Task: estimate the r²SCAN result for orthorhombic Mg2ZnSe2S (space group Cmc21).
Answer: average atomic basin volume of magnesium from Bader analysis 6.7 Å3, average atomic basin volume of zinc from Bader analysis 14.1 Å3, average atomic basin volume of selenium from Bader analysis 41.1 Å3 and average atomic basin volume of sulfur from Bader analysis 33.5 Å3

Task: estimate the r²SCAN result for hexagonal YTaN2 (space group P63/mmc).
Answer: average atomic basin volume of yttrium from Bader analysis 11.9 Å3, average atomic basin volume of tantalum from Bader analysis 12.5 Å3 and average atomic basin volume of nitrogen from Bader analysis 11.9 Å3

Task: estimate the r²SCAN result for V6MoRu (space group Amm2).
Answer: average atomic basin volume of vanadium from Bader analysis 11.8 Å3, average atomic basin volume of molybdenum from Bader analysis 17.4 Å3 and average atomic basin volume of ruthenium from Bader analysis 19.5 Å3

Q: What does r2SCAN+rVV10 give for orthorhombic NaAuBr4·2H2O (space group Pnma)?
A: The average atomic basin volume of sodium from Bader analysis is 9.0 Å3, the average atomic basin volume of gold from Bader analysis is 21.4 Å3, the average atomic basin volume of oxygen from Bader analysis is 18.8 Å3, the average atomic basin volume of hydrogen from Bader analysis is 2.6 Å3 and the average atomic basin volume of bromine from Bader analysis is 34.1 Å3.

Q: What does r²SCAN give for tetragonal ZrNbMo (space group I4mm)?
A: The average atomic basin volume of zirconium from Bader analysis is 16.2 Å3, the average atomic basin volume of niobium from Bader analysis is 18.7 Å3 and the average atomic basin volume of molybdenum from Bader analysis is 21.0 Å3.

Task: estimate the r²SCAN result for Ca2Mg(CO3)3 (space group P31c).
Answer: average atomic basin volume of calcium from Bader analysis 12.2 Å3, average atomic basin volume of magnesium from Bader analysis 4.7 Å3, average atomic basin volume of carbon from Bader analysis 3.0 Å3 and average atomic basin volume of oxygen from Bader analysis 14.5 Å3

Task: estimate the r2SCAN+rVV10 result for GeAs (space group R3m).
Answer: average atomic basin volume of germanium from Bader analysis 20.1 Å3 and average atomic basin volume of arsenic from Bader analysis 28.1 Å3

Task: estimate the r2SCAN+rVV10 result for tetragonal RbNa2CuS2 (space group I4/mmm).
Answer: average atomic basin volume of rubidium from Bader analysis 31.9 Å3, average atomic basin volume of sodium from Bader analysis 10.1 Å3, average atomic basin volume of copper from Bader analysis 21.8 Å3 and average atomic basin volume of sulfur from Bader analysis 42.5 Å3

Task: estimate the r²SCAN result for monoclinic Ba2Pd2Sn (space group C2/c).
Answer: average atomic basin volume of barium from Bader analysis 27.6 Å3, average atomic basin volume of palladium from Bader analysis 26.6 Å3 and average atomic basin volume of tin from Bader analysis 31.8 Å3

Q: What does r²SCAN give for Fe2Rh (space group Cmmm)?
A: The average atomic basin volume of iron from Bader analysis is 11.1 Å3 and the average atomic basin volume of rhodium from Bader analysis is 16.4 Å3.

Task: estimate the r2SCAN+rVV10 result for C10H10CdCl2N2S2 (space group Fdd2).
Answer: average atomic basin volume of nitrogen from Bader analysis 13.1 Å3, average atomic basin volume of hydrogen from Bader analysis 5.5 Å3, average atomic basin volume of cadmium from Bader analysis 19.1 Å3, average atomic basin volume of carbon from Bader analysis 10.8 Å3, average atomic basin volume of sulfur from Bader analysis 29.9 Å3 and average atomic basin volume of chlorine from Bader analysis 35.6 Å3

Q: What does r²SCAN give for GaV4Te4Se4 (space group F-43m)?
A: The average atomic basin volume of gallium from Bader analysis is 17.3 Å3, the average atomic basin volume of vanadium from Bader analysis is 10.9 Å3, the average atomic basin volume of tellurium from Bader analysis is 32.7 Å3 and the average atomic basin volume of selenium from Bader analysis is 29.7 Å3.

Task: estimate the r²SCAN result for SrGa4 (space group I4/mmm).
Answer: average atomic basin volume of strontium from Bader analysis 19.3 Å3 and average atomic basin volume of gallium from Bader analysis 21.3 Å3

Q: What does r2SCAN+U give for monoclinic Tl3MoF7 (space group Cm)?
A: The average atomic basin volume of thallium from Bader analysis is 29.6 Å3, the average atomic basin volume of molybdenum from Bader analysis is 10.2 Å3 and the average atomic basin volume of fluorine from Bader analysis is 14.7 Å3.

Task: estimate the r2SCAN+U result for orthorhombic Mg6NiFeO8 (space group Pmmm).
Answer: average atomic basin volume of magnesium from Bader analysis 4.5 Å3, average atomic basin volume of nickel from Bader analysis 8.6 Å3, average atomic basin volume of iron from Bader analysis 8.8 Å3 and average atomic basin volume of oxygen from Bader analysis 13.2 Å3

Task: estimate the r2SCAN+rVV10 result for orthorhombic C8H24AuIP2 (space group Cmcm).
Answer: average atomic basin volume of gold from Bader analysis 24.1 Å3, average atomic basin volume of carbon from Bader analysis 12.2 Å3, average atomic basin volume of phosphorus from Bader analysis 10.1 Å3, average atomic basin volume of hydrogen from Bader analysis 6.4 Å3 and average atomic basin volume of iodine from Bader analysis 53.4 Å3